Simulation summary

compound & space group & case & functional & longest B bond length in the first coordination shell [Å] & ⟨ε$_{⊥}$⟩ [%] \\
\hline
MoFe$_{2}$B$_{4}$ & Immm, #71 & -1.5% uniaxial strain along [010] & DFT-PBEsol & 2.055 & 0.531 \\
AlBP$_{2}$ & Pm, #6 & -0.5% uniaxial strain along [001] & DFT-PBE & 2.213 & 0.099 \\